formula	system	functional	remark	result
amorphous InGaZnO₄ (a-InGaZnO₄)	O atom (bonded to 3 Ga and 1 Zn; 3.44 Å from the defect) at interstitial H (charge -1; as H on metal; nearest metals Zn at 1.6 Å, Zn at 1.7 Å, In at 3.2 Å, In at 3.2 Å and Ga at 3.3 Å)	HSE06 on r2SCAN geometries	such values missed their lab check; a learned potential made the glass; usually not the lowest form at this charge; the sign means little, as η is near 1	C_Q (e²qQ/h) of ¹⁷O -4.42 MHz
amorphous In-Ga-Zn-O (In:Ga:Zn = 2:1:1)	O atom (bonded to 2 In, 1 Ga and 1 Zn at 1.90 to 2.32 Å), defect-free, quenched sample 2	HSE06 on r2SCAN geometries	such values missed their lab check; a learned potential made the glass	C_Q (e²qQ/h) of ¹⁷O -2.21 MHz
amorphous In-Ga-Zn-O (In:Ga:Zn = 4:1:1)	O atom (bonded to 4 In; 3.41 Å from the defect) at interstitial H (charge +1; as a hydroxyl; nearest metals In at 2.3 Å, In at 2.6 Å, Zn at 2.6 Å, In at 2.6 Å and In at 2.8 Å)	HSE06 on r2SCAN geometries	such values missed their lab check; a learned potential made the glass	C_Q (e²qQ/h) of ¹⁷O 2.24 MHz
amorphous In-Ga-Zn-O (In:Ga:Zn = 2:1:2)	O atom (bonded to 2 In and 2 Zn; 3.20 Å from the defect) at an O vacancy holding two H (charge 0; as two H on metals; the missing O was bonded to 2 In and 2 Zn; nearest metals In at 2.2 Å, In at 2.2 Å, Zn at 2.6 Å, Zn at 3.1 Å and In at 3.7 Å)	LAK on r2SCAN geometries	such values missed their lab check; a learned potential made the glass	C_Q (e²qQ/h) of ¹⁷O 2.03 MHz
amorphous In-Ga-Zn-O (In:Ga:Zn = 10:1:1)	O atom (bonded to 2 In and 1 Ga; 3.08 Å from the defect) at an O vacancy holding one H (charge -1; as H on metal; the missing O was bonded to 3 In; nearest metals Ga at 1.6 Å, In at 2.1 Å, In at 2.1 Å, In at 2.2 Å and In at 3.9 Å)	r2SCAN meta-GGA	such values missed their lab check; a learned potential made the glass; it may ionize in a larger cell; metals trap two of the electrons, and in HSE06 such forms are almost never as stable as charge +1	C_Q (e²qQ/h) of ¹⁷O 5.45 MHz; η (EFG) 0.64
amorphous In-Ga-Zn-O (In:Ga:Zn = 1:3:6)	O atom (bonded to 2 Ga and 1 Zn at 1.79 to 2.34 Å), defect-free, quenched sample 2	LAK on r2SCAN geometries	such values missed their lab check; a learned potential made the glass	C_Q (e²qQ/h) of ¹⁷O 4.42 MHz
amorphous In-Ga-Zn-O (In:Ga:Zn = 4:2:3)	O atom (bonded to 4 Zn; 3.32 Å from the defect) at an O vacancy (charge 0; the missing O was bonded to 1 In, 1 Ga and 1 Zn; nearest metals Ga at 1.5 Å, Zn at 1.6 Å, In at 2.1 Å, In at 3.2 Å and In at 3.4 Å)	r2SCAN meta-GGA	such values missed their lab check; a learned potential made the glass	C_Q (e²qQ/h) of ¹⁷O -2.65 MHz; η (EFG) 0.55
amorphous indium zinc oxide with an atomic In:Zn ratio of 1:1	O atom (bonded to 3 In and 1 Zn at 1.92 to 2.26 Å), defect-free, quenched sample 4	HSE06 on r2SCAN geometries	such values missed their lab check; a learned potential made the glass; the sign means little, as η is near 1	C_Q (e²qQ/h) of ¹⁷O -1.87 MHz
amorphous gallium zinc oxide with an atomic Ga:Zn ratio of 1:1	O atom (bonded to 1 Ga and 3 Zn; 2.56 Å from the defect) at interstitial H (charge -1; as H on metal; nearest metals Zn at 1.7 Å, Zn at 1.9 Å, Zn at 2.3 Å, Zn at 2.8 Å and Zn at 3.0 Å)	HSE06 on r2SCAN geometries	such values missed their lab check; a learned potential made the glass; usually not the lowest form at this charge; includes a lasting rearrangement of the glass	C_Q (e²qQ/h) of ¹⁷O 2.36 MHz
amorphous In-Ga-Zn-O (In:Ga:Zn = 1:1:4)	O atom (bonded to 4 Zn; 3.34 Å from the defect) at interstitial H (charge -1; as a hydroxyl; nearest metals Zn at 2.2 Å, Zn at 2.4 Å, Zn at 2.4 Å, Ga at 2.6 Å and In at 2.9 Å)	r2SCAN meta-GGA	such values missed their lab check; a learned potential made the glass; it may ionize in a larger cell; metals trap two of the electrons, and in HSE06 such forms are almost never as stable as charge +1	C_Q (e²qQ/h) of ¹⁷O -1.23 MHz; η (EFG) 0.63
amorphous Ga2O3	O atom (bonded to 3 Ga; 2.62 Å from the defect) at an O vacancy (charge +2; the missing O was bonded to 3 Ga; nearest metals Ga at 1.9 Å, Ga at 2.1 Å, Ga at 2.3 Å, Ga at 3.0 Å and Ga at 3.1 Å)	LAK on r2SCAN geometries	such values missed their lab check; a learned potential made the glass; includes a lasting rearrangement of the glass	C_Q (e²qQ/h) of ¹⁷O 5.58 MHz
amorphous In-Ga-Zn oxide (In:Ga:Zn = 1:3:2)	O atom (bonded to 1 In, 2 Ga and 1 Zn at 1.88 to 2.19 Å), defect-free, quenched sample 3	r2SCAN with semicore states	such values missed their lab check; a learned potential made the glass	C_Q (e²qQ/h) of ¹⁷O -2.31 MHz
amorphous In-Ga-Zn-O (In:Ga:Zn = 3:1:1)	O atom (bonded to 3 In and 1 Ga at 2.13 to 2.27 Å), defect-free, quenched sample 2	r2SCAN meta-GGA	such values missed their lab check; a learned potential made the glass	C_Q (e²qQ/h) of ¹⁷O 1.97 MHz; η (EFG) 0.22
amorphous In-Ga-Zn-O (In:Ga:Zn = 3:1:2)	O atom (bonded to 3 In and 1 Zn; 3.14 Å from the defect) at an O vacancy (charge +2; the missing O was bonded to 2 In and 1 Ga; nearest metals Ga at 2.4 Å, In at 2.6 Å, Ga at 3.2 Å, In at 3.3 Å and Zn at 3.4 Å)	r2SCAN meta-GGA	such values missed their lab check; a learned potential made the glass; the sign means little, as η is near 1	C_Q (e²qQ/h) of ¹⁷O -2.97 MHz; η (EFG) 0.93
amorphous In-Ga-Zn oxide (In:Ga:Zn = 5:1:3)	O atom (bonded to 2 In and 1 Ga; 3.39 Å from the defect) at an O vacancy holding two H (charge +2; as one H on metal and a hydroxyl; the missing O was bonded to 3 In and 1 Zn; nearest metals In at 2.0 Å, In at 2.5 Å, In at 2.6 Å, Zn at 2.6 Å and In at 3.6 Å)	HSE06 on r2SCAN geometries	such values missed their lab check; a learned potential made the glass	C_Q (e²qQ/h) of ¹⁷O 5.01 MHz